DFT-r2SCAN run on InGaS2 (P2/m) finished: density = 4.21 g/cm³, energy above competing phases = 56 meV/atom, cohesive energy = 3.47 eV/atom
DFT-r2SCAN run on TiNb2Mo (Fm-3m) finished: formation energy = -0.02 eV/atom
DFT-PBE run on Rh₂USi₂ (I4/mmm, No. 139) finished: magnetic moment = 0.00 μB/atom
DFT-r2SCAN run on Co₃Fe₂Mn (P-62m, No. 189) finished: formation energy = 0.14 eV/atom
DFT-r2SCAN run on LiCr5Se8 (C2/m) finished: magnetic moment = 1.07 μB/atom
DFT-PBE run on BiPd₂Dy₅ (I4/mcm, No. 140) finished: formation energy = -0.70 eV/atom
DFT-r2SCAN run on BiRb₂BS₄ (P2₁/m, No. 11) finished: formation energy = -0.94 eV/atom
DFT-r2SCAN run on OsAlSr₂O₆ (Cmmm, No. 65) finished: formation energy = -2.59 eV/atom
DFT-HSE06 run on Th₂SiTe₂ (R-3m, No. 166) finished: calculated least direct gap = 0.41 eV
DFT-PBE run on Ba2MnNbO6 (I4/mmm) finished: formation energy = -2.62 eV/atom
DFT-HSE06 run on MgLiBN₂ (R3m, No. 160) finished: calculated least direct gap = 4.19 eV
DFT-r2SCAN run on TaHf₂LuO₈ (P1, No. 1) finished: density = 10.41 g/cm³, cohesive energy = 7.60 eV/atom
DFT-r2SCAN run on BaAl2ThO6 (P4/mmm) finished: shear modulus = 132 GPa, Young's modulus = 326 GPa
r2SCAN+D3 run on CaBr₂·2H₂O (C2/m, No. 12) finished: volume = 16.5 Å³/atom
r2SCAN+rVV10 run on FeOCl·2H2O (C2/c) finished: density = 2.11 g/cm³, cohesive energy = 3.82 eV/atom
DFT-r2SCAN run on Ni₄W₅Ta₃ (P4/mmm, No. 123) finished: density = 16.09 g/cm³, energy above competing phases = 31 meV/atom, cohesive energy = 7.03 eV/atom, states at Fermi level = 0.44 per eV per atom
DFT (LDA) run on SrPb₂PF₁₁ (P1, No. 1) finished: calculated least direct gap = 5.09 eV
PBEsol+DMFT at 600 K, paramagnetic run on Pt₂Fe₄Y (P4₂/mnm, No. 136), double counting: following, kelvin: 600 finished: paramagnet's gap by DMFT = 0.0 eV, paramagnet's largest lasting local moment along one axis by DMFT = 2.5 μB, largest instantaneous local moment along one axis by DMFT = 2.82 μB
r2SCAN+D4 run on P4S5 (P1) finished: magnetic moment = 0.00 μB/atom
DFT-PBE run on NbCsCl₆ (P6₃mc, No. 186) finished: volume = 38.2 Å³/atom
r2SCAN+rVV10 run on Ba₅S₃H₂F₁₀ (P1, No. 1) finished: density = 4.27 g/cm³, energy above competing phases = 53 meV/atom, cohesive energy = 4.83 eV/atom
r2SCAN+rVV10 run on In2TiBr6 (P-31m) finished: density = 4.20 g/cm³, energy above competing phases = 59 meV/atom, cohesive energy = 3.16 eV/atom
r2SCAN+U fit to orders, mean field run on Fe₅ZnO₈ (F-43m, No. 216), transition: Curie finished: mean-field Curie temperature by the fit to orders = 288 K
DFT-PBE run on padmaite (PdBiSe) finished: volume = 23.3 Å³/atom